Relaxed structures from a DFT study of N on O's site near the interface of amorphous HfO2 on amorphous InGa3Zn2O8

They can include metastable forms and reference structures, such as a clean host or a free molecule. Learned potentials proposed many of the starting structures, and made any amorphous part.

A periodic cell (Ga60Hf80In20NO319Zn40, net moment 1 μB), relaxed in HSE06:
520
Lattice="11 11 0 -11 11 0 0 0 25.96" pbc="T T T"
O -4.735 8.398 0.018
Ga 0.868 4.849 0.15
Ga 0.868 15.851 0.175
O 0.638 1.343 0.398
O 0.646 12.341 0.396
Ga -9.201 9.365 0.561
Ga 1.803 9.359 0.558
O 4.525 5.749 0.715
O -6.714 10.989 0.664
O 4.295 10.984 0.658
O 4.503 16.751 0.738
O 0.475 8.102 0.847
O 0.505 19.076 0.829
O -0.72 5.845 0.926
O -7.566 8.461 0.914
O 3.441 8.455 0.89
O -0.737 16.845 0.941
Zn -6.238 12.891 0.99
Zn 4.763 12.888 0.989
In -1.244 2.441 1.105
In -1.238 13.427 1.112
O -3.278 9.955 1.3
O 7.695 9.969 1.286
O 1.829 5.508 1.639
O -3.821 5.85 1.707
Zn -3.704 11.839 1.696
Zn 7.288 11.855 1.691
O 1.819 16.507 1.664
O -3.814 16.85 1.699
Zn -3.93 7.964 1.784
Zn 7.072 7.962 1.779
In -1.209 9.789 1.827
In 9.767 9.812 1.831
O -9.974 10.367 1.952
O 1.052 10.369 1.952
Ga -6.51 9.771 2.091
Ga 4.498 9.774 2.09
Ga -9.598 12.286 2.147
Ga 1.41 12.284 2.148
O -4.781 13.614 2.136
O 6.214 13.623 2.139
Zn -5.296 15.573 2.066
Zn 5.694 15.582 2.074
Ga 0.514 6.764 2.249
O -7.85 13.025 2.189
O 3.157 13.023 2.192
Ga 0.502 17.772 2.257
O -1.985 18.795 2.342
O 0.589 3.019 2.404
In 3.471 6.761 2.425
O -1.994 7.768 2.356
O 0.596 14.018 2.405
O -2.094 3.732 2.547
Ga -2.107 5.621 2.534
O -1.645 11.842 2.474
O 9.338 11.858 2.476
Ga -2.105 16.603 2.524
In 3.457 17.765 2.453
O -2.094 14.717 2.55
Zn 2.611 3.845 2.691
Zn 2.617 14.841 2.704
O -5.792 8.074 2.866
O 5.215 8.077 2.852
O -5.229 11.043 2.976
O 5.772 11.052 2.985
O 1.73 7.839 3.126
O 1.711 18.846 3.143
O 4.223 4.916 3.357
O 4.22 15.913 3.373
O -0.403 5.791 3.535
O -7.669 10.165 3.471
O 3.344 10.159 3.475
O -0.409 16.787 3.541
Zn -3.452 13.867 3.612
Zn 7.546 13.886 3.608
Ga -9.501 9.649 3.732
Ga 1.514 9.641 3.727
Zn -6.957 12.004 3.706
Zn 4.049 12.003 3.712
Ga 0.155 4.067 3.89
Ga 0.159 15.065 3.891
O -0.703 9.624 3.972
O -0.717 20.638 3.98
O -9.837 11.744 4.088
O 1.172 11.743 4.088
O -2.806 6.038 4.307
O -2.815 17.05 4.283
In -1.958 7.952 4.497
Ga -4.259 10.637 4.46
Ga 6.739 10.645 4.471
In -0.915 11.777 4.502
In 10.078 11.785 4.508
In -1.964 18.958 4.49
O 1.892 4.285 4.556
O 1.891 15.275 4.57
Ga -5.569 7.87 4.715
Ga 5.426 7.871 4.707
O -3.914 8.873 4.68
O 7.08 8.878 4.676
O 3.479 6.907 4.88
O -2.981 11.95 4.936
O 3.463 17.899 4.889
O -0.756 2.957 5.038
O 8.021 11.946 4.954
O -0.751 13.953 5.034
Ga 3.456 5.063 5.148
O -4.402 14.571 5.08
O 6.604 14.562 5.094
Ga 3.453 16.056 5.164
O -7.322 12.944 5.285
O 3.684 12.947 5.288
Ga -3.782 16.194 5.54
Ga -3.785 5.188 5.557
O 1.608 9.286 5.581
O 1.601 20.293 5.588
O -5.108 6.43 5.717
O 5.902 6.439 5.714
O -5.141 11.222 5.964
O 5.865 11.221 5.984
In -9.101 12.232 6.027
In 1.903 12.234 6.024
Ga 2.762 8.021 6.133
Ga 2.752 19.023 6.136
Zn -5.941 13.909 6.156
Zn 5.065 13.902 6.17
O -6.433 8.685 6.341
O 4.571 8.687 6.344
O -1.281 18.896 6.449
O -1.274 7.891 6.451
O -0.206 0.316 6.568
O -0.202 11.309 6.554
Zn 0.016 9.305 6.691
Zn 0.006 20.313 6.696
Ga -0.555 3.39 6.806
O 4.067 4.533 6.823
Ga -3.572 12.089 6.753
Ga 7.437 12.088 6.771
Ga -0.55 14.394 6.8
O 4.069 15.527 6.838
Ga -6.265 10.371 7.109
Ga 4.739 10.367 7.123
O 1.048 2.629 7.316
O -0.466 5.136 7.292
O -3.063 5.183 7.279
O 1.044 13.62 7.321
O -0.454 16.139 7.288
O -3.049 16.186 7.256
Zn -5.345 7.224 7.418
Zn 5.661 7.228 7.414
O -7.979 10.991 7.394
O 3.024 10.992 7.392
O -1.917 2.321 7.575
Ga -1.886 6.61 7.618
O -4.691 13.318 7.555
O -1.917 13.324 7.557
O 6.312 13.314 7.575
Ga -1.874 17.606 7.615
O 2.047 7.422 7.712
O 2.047 18.427 7.721
O -2.707 10.755 7.774
O 8.293 10.751 7.799
O -3.602 7.646 8.222
O 7.4 7.637 8.245
Ga -1.104 11.647 8.177
Ga 9.898 11.642 8.202
Zn 0.922 5.89 8.273
Zn 0.924 16.892 8.283
O -5.228 10.399 8.605
O 5.769 10.383 8.627
In -3.315 3.6 8.677
O 0.418 9.79 8.662
In -3.315 14.606 8.651
O 0.413 20.795 8.672
Ga 4.207 4.67 8.758
Ga -3.562 9.411 8.846
Ga 4.205 15.668 8.773
O -6.461 6.651 8.894
O 4.542 6.653 8.885
Ga 7.449 9.405 8.874
Ga -8.799 10.335 8.914
Ga 2.202 10.332 8.909
Zn 1.776 2.653 9.024
Zn 1.773 13.651 9.027
O -0.808 6.891 9.207
Zn -5.544 12.545 9.174
Zn 5.459 12.546 9.191
O -7.233 13.883 9.158
O 3.764 13.882 9.168
O -0.803 17.89 9.209
Ga 2.849 7.384 9.453
O -4.984 15.639 9.545
Ga 2.846 18.39 9.463
O 2.364 5.461 9.595
O -7.546 9.175 9.608
O 3.455 9.171 9.597
O 6.01 15.63 9.572
O 2.364 16.467 9.608
Ga -0.276 8.681 10.008
O -9.052 11.781 9.976
O 1.956 11.777 9.973
O -1.099 11.979 10.004
O 9.89 11.979 10.03
Ga -0.272 19.685 10.024
O -2.055 9.31 10.114
O 8.953 9.298 10.141
O -3.82 13.046 10.056
O 7.176 13.047 10.088
In -4.699 6.638 10.205
In 6.323 6.642 10.189
O -2.142 4.158 10.445
O -2.132 15.164 10.413
O -4.586 8.829 10.474
O 6.436 8.834 10.5
O 1.335 7.822 10.604
O 1.335 18.828 10.621
O 1.081 3.154 10.742
Ga -1.457 5.868 10.673
Ga -6.135 9.896 10.689
Ga 4.872 9.893 10.671
Ga -1.453 16.868 10.674
O -6.18 11.717 10.771
O 4.82 11.716 10.783
O 1.103 14.151 10.756
Ga -2.687 11.943 10.99
Ga 8.306 11.939 11.026
Zn -10.525 11.448 11.134
Zn 0.472 11.445 11.112
O -2.869 6.853 11.163
In -7.696 12.995 11.225
In 3.301 12.999 11.225
O -2.861 17.849 11.189
Ga 1.811 4.795 11.392
Ga 1.823 15.802 11.407
Zn -3.768 14.469 11.51
Zn 7.21 14.48 11.545
O 3.499 4.018 11.705
O -0.035 5.351 11.691
Ga -3.052 8.801 11.662
Ga 7.963 8.791 11.705
O 3.511 15.022 11.719
O -0.035 16.337 11.699
O 5.059 6.702 11.845
O 0.094 9.598 11.848
O -5.939 6.688 11.88
O 0.091 20.604 11.873
In -0.75 3.167 12.037
In -0.737 14.162 12.037
O -3.309 10.685 12.173
O 7.729 10.671 12.223
O -6.445 9.424 12.418
O 4.548 9.406 12.395
Ga 4.693 5.085 12.501
Ga 1.132 8.033 12.494
O -2.636 13.112 12.466
O 8.315 13.112 12.507
Ga 4.699 16.072 12.547
Ga 1.132 19.05 12.517
O -0.091 1.286 12.793
O 2.107 6.324 12.832
O -0.041 12.284 12.787
O 2.104 17.333 12.845
O -8.257 11.944 12.916
O 2.781 11.958 12.936
O -4.784 15.157 12.888
O 6.215 15.144 12.964
Zn -5.307 8.072 13.2
Zn 5.691 8.065 13.185
O 1.223 3.708 13.317
O 1.239 14.714 13.335
O -0.408 7.415 13.422
O 7.606 8.227 13.406
O -3.4 8.252 13.354
O -0.407 18.417 13.437
Zn -0.602 10.416 13.458
Zn 10.356 10.417 13.477
Zn 3.451 10.234 13.623
Zn -7.515 10.271 13.665
O -1.328 4.234 13.805
O -1.325 15.226 13.813
Hf 0.249 5.525 13.874
Hf 0.246 16.53 13.88
Hf -3.611 11.752 14.046
Hf 1.467 1.913 14.1
O 2.103 8.628 14.057
Hf 7.395 11.811 14.091
Hf 1.492 12.92 14.104
O 2.12 19.648 14.072
O 4.328 5.25 14.361
O 4.314 16.255 14.401
Zn -2.089 7.462 14.528
O -5.308 12.975 14.493
Zn -2.109 18.388 14.572
Hf 3.182 6.92 14.706
O -2.055 10.664 14.702
O 5.688 13.039 14.696
Hf 3.181 17.937 14.72
O 8.91 10.678 14.752
Hf -5.227 14.965 14.94
O -6.086 7.964 14.976
O 4.915 7.954 14.961
Hf 5.785 15.034 15.035
O -10.444 10.881 15.067
O 0.564 10.879 15.072
O -4.849 10.631 15.291
O 6.106 10.636 15.26
O -2.603 13.104 15.322
O 8.409 13.133 15.342
O 1.667 5.676 15.369
O 1.656 16.688 15.379
O 3.318 10.565 15.532
O -8.123 13.393 15.5
O 2.928 13.391 15.519
O -3.632 5.053 15.605
O -0.901 5.936 15.633
O -7.656 10.637 15.57
O -3.681 15.984 15.618
O -0.932 16.927 15.632
O 0.227 2.312 15.701
O 0.227 13.309 15.692
Hf -1.81 4.055 15.823
Hf -1.796 14.997 15.82
Hf -9.383 9.513 16.145
Hf 1.577 9.473 16.143
Hf -1.102 11.844 16.091
Hf 9.902 11.871 16.115
Hf 4.577 12.009 16.107
Hf -6.372 12.145 16.085
O -3.049 7.904 16.151
O -3.104 18.738 16.265
Hf -4.838 8.87 16.446
Hf 6.149 8.892 16.428
O 2.693 7.685 16.591
O 2.698 18.692 16.602
O -0.002 8.127 16.701
O -5.839 14.427 16.739
O -0.005 19.131 16.68
O 5.414 14.932 17.016
O -0.03 4.138 17.109
Hf 0.693 6.217 17.085
O -0.021 15.148 17.097
Hf 0.694 17.232 17.09
Hf 1.789 2.99 17.155
Hf 1.789 14.001 17.153
O -5.52 7.141 17.521
O 5.461 7.219 17.521
O -0.901 10.4 17.5
O 10.166 10.408 17.497
O -5.075 12.11 17.625
O 5.917 12.208 17.606
Hf -3.938 16.869 17.645
O -2.542 4.269 17.72
Hf -1.864 8.486 17.742
O -2.505 15.366 17.701
Hf -1.807 19.555 17.741
Hf -4.141 5.603 17.797
O 7.521 9.751 17.826
O -1.516 1.835 17.894
O -3.496 9.686 17.908
O 4.96 9.713 17.929
O -8.841 10.071 17.917
O 2.169 10.091 17.885
O -7.561 12.843 17.91
O -1.51 12.875 17.863
O 3.471 12.899 17.9
O 2.187 4.822 18.013
O -6.017 9.616 18.027
O 2.19 15.823 18.018
Hf -7.303 8.041 18.442
Hf 3.67 8.093 18.423
O 0.994 1.749 18.538
O 1.005 12.759 18.526
O -2.76 6.84 18.677
Hf -5.742 13.804 18.738
O -2.677 17.935 18.724
Hf 5.262 13.838 18.797
Hf -0.951 3.644 18.922
O -0.245 5.771 18.925
Hf -0.952 14.677 18.917
O -0.231 16.777 18.932
O 1.645 7.519 18.98
O 1.665 18.494 18.985
Hf -4.608 10.89 19.223
Hf 6.412 10.944 19.202
Hf -0.942 11.453 19.231
N -5.028 15.892 19.161
Hf 10.095 11.428 19.255
Hf -8.324 11.487 19.321
Hf 2.662 11.501 19.316
O 6.087 15.737 19.421
O -0.875 8.429 19.55
O -0.824 19.486 19.53
O 3.815 6.466 19.642
O 3.839 17.424 19.677
O 6.901 13.077 19.794
O -4.087 13.15 19.772
Hf 1.77 5.62 19.915
Hf 1.787 16.612 19.925
O -6.364 11.915 19.991
O 4.614 11.93 19.982
O -7.756 9.394 20.11
O 3.255 9.429 20.084
O -2.641 10.82 20.123
O 8.368 10.79 20.096
O -10.209 10.802 20.205
O 0.753 10.79 20.156
O -2.176 15.551 20.248
O 0.733 3.886 20.318
O -2.146 4.521 20.286
O 0.718 14.893 20.326
Hf -1.544 6.502 20.446
O -6.789 14.426 20.403
O 4.187 14.438 20.44
O -1.127 2.073 20.466
Hf 0.951 8.773 20.509
O -1.166 13.107 20.468
Hf -1.507 17.508 20.471
Hf 1.002 19.781 20.51
O 6.145 9.751 20.913
O -4.854 9.737 20.953
Hf 4.767 5.32 21.088
O -8.615 12.612 21.126
O 2.343 12.609 21.124
Hf 4.735 16.315 21.193
O 0.405 6.793 21.271
O -2.943 7.686 21.327
Hf -3.341 14.205 21.296
Hf 7.577 14.261 21.276
O 0.425 17.809 21.274
O -2.921 18.689 21.318
Hf 0.576 2.272 21.525
Hf 0.542 13.289 21.549
O 2.664 5.588 21.724
Hf -2.893 9.629 21.806
Hf 8.104 9.631 21.795
O 2.654 16.592 21.753
Hf -6.626 9.047 21.88
Hf 4.376 9.042 21.851
O -0.722 9.466 21.936
O -4.342 15.89 21.867
O -0.732 20.472 21.93
O -4.372 4.909 21.986
O -5.716 7.177 22.017
O 5.304 7.175 21.98
Hf -6.761 13.008 21.97
Hf 4.2 13.001 21.995
O 2.289 8.432 22.128
O 2.286 19.443 22.168
O -1.874 5.725 22.498
O -6.757 10.966 22.53
O 4.227 10.957 22.518
O -4.738 13.134 22.506
O 6.21 13.148 22.506
O -1.861 16.698 22.468
O -2.318 2.8 22.913
O -6.737 14.949 22.868
O 4.23 14.964 22.904
Hf -3.777 17.666 22.911
Hf -3.771 6.684 22.953
O -2.265 13.788 22.963
O 0.479 3.448 23.122
Hf 1.643 6.76 23.053
O 0.485 14.47 23.138
Hf 1.635 17.771 23.081
O 0.431 0.923 23.234
O 0.428 11.933 23.24
O -3.836 8.722 23.47
O 7.176 8.698 23.46
O -2.326 10.743 23.49
O 8.662 10.742 23.486
Hf -0.33 10.143 23.742
Hf -0.346 21.144 23.734
Hf -1.329 4.343 23.833
Hf -1.34 15.376 23.879
O 0.357 8.206 23.972
O -6.732 8.927 24.023
O 4.275 8.918 24.001
O -7.829 12.711 24.024
O 3.166 12.701 24.018
O 0.328 19.205 23.973
O 5.789 5.954 24.429
O 3.106 6.346 24.392
Hf -3.89 13.206 24.42
Hf 7.098 13.218 24.406
O 3.099 17.359 24.414
O 0.305 5.784 24.484
O -5.218 5.97 24.473
O 0.308 16.791 24.512
Hf -7.068 10.868 24.562
Hf 3.929 10.852 24.554
Hf 1.276 2.162 24.671
Hf 4.142 4.468 24.736
O -2.56 6.683 24.75
O -4.908 11.313 24.711
O 6.084 11.311 24.692
Hf 1.275 13.175 24.676
O -2.531 17.611 24.709
Hf 4.141 15.488 24.78
O -2.981 3.975 24.994
O -9.069 10.309 24.972
O 1.93 10.299 24.965
O -2.993 14.965 25.017
Hf -3.499 9.93 25.135
Hf 7.487 9.926 25.124
Hf 4.628 7.443 25.34
O 2.327 3.822 25.442
Hf -0.803 7.352 25.378
Hf -6.379 7.46 25.365
O -5.583 14.007 25.4
O 5.417 14.011 25.405
Hf -0.817 18.359 25.393
O -0.331 3.492 25.52
O -1.392 9.415 25.49
O -0.329 14.496 25.538
O 2.33 14.821 25.469
O -1.408 20.411 25.498
Zn -3.774 5.515 25.799
Zn -3.796 16.52 25.789
O -2.772 12.331 25.904
O 8.216 12.351 25.895
O 6.285 8.366 25.956
